Calculated properties

compound, system, theory, remark, nuclear quadrupole coupling constant C_Q of ¹⁷O [MHz], EFG asymmetry parameter η
amorphous In-Ga-Zn oxide (In:Ga:Zn = 1:4:1), "O atom (bonded to 2 Ga and 1 Zn at 1.87 to 1.96 Å), defect-free, quenched sample 7", DFT (r2SCAN), such values missed their lab check; a learned potential made the glass, 2.78, 0.16
a-InGaO (In:Ga = 1:1), "O atom (bonded to 1 In and 2 Ga; 3.03 Å from the defect) at an O vacancy (charge +2; the missing O was bonded to 1 In and 2 Ga; nearest metals In at 2.2 Å, Ga at 2.4 Å, Ga at 2.8 Å, In at 2.9 Å and In at 3.4 Å)", DFT (r2SCAN), such values missed their lab check; a learned potential made the glass; includes a lasting rearrangement of the glass, 4.39, 0.39
amorphous In-Ga oxide (In:Ga = 2:1), "O atom (bonded to 3 In and 1 Ga at 2.01 to 2.24 Å), defect-free, quenched sample 4", DFT (r2SCAN), such values missed their lab check; a learned potential made the glass, -2.35, 0.65
amorphous Ga2O3, "O atom (bonded to 3 Ga; 3.06 Å from the defect) at an O vacancy (charge 0; the missing O was bonded to 3 Ga; nearest metals Ga at 1.6 Å, Ga at 1.8 Å, Ga at 2.1 Å, Ga at 3.1 Å and Ga at 3.3 Å)", DFT (r2SCAN), such values missed their lab check; a learned potential made the glass, 4.84, 0.60